aqueous [Zn(C3H4N2)2(H2O)4]²⁺ ion, octahedral, singlet, ligand bound by 2 ring N, protonated at ring N ×2; ligand, in any protonation state: imidazole | B3LYP-D4/C-PCM with no outer waters | bond length d(Zn–N) to the ligand's ring donor atom 2.072 Å | shortest Zn–OH2 bond length 2.188 Å | maximum Zn–O(water) bond length 2.216 Å